We ran HSE06 + SOC on Hg0.5625Zn0.4375S/MgS on GaAs(001) and found that its electron barrier from the first layer into the second is 1.785 eV, its hole barrier from the first layer into the second is 1.348 eV, its calculated first layer's gap is 1.402 eV and its calculated second layer's gap is 4.534 eV.
We ran HSE06 + SOC on the junction between ZnSe0.6875S0.3125 and Mg0.6875Hg0.3125S on GaAs(001) and found that its electron barrier from the first layer into the second is -0.546 eV, its hole barrier from the first layer into the second is 0.686 eV, its calculated first layer's gap is 2.455 eV and its calculated second layer's gap is 2.594 eV.